Computed values

Compound	Case	Functional	Largest F-Nb-F angle [degrees]
gaseous NbEtF4	name: ethyltetrafluoroniobium	ωB97X-D3(BJ)	171
gaseous Nb(vinyl)F4⁻	doublet, anion of: tetrafluoro(vinyl)niobium	ωB97X-D3(BJ)	177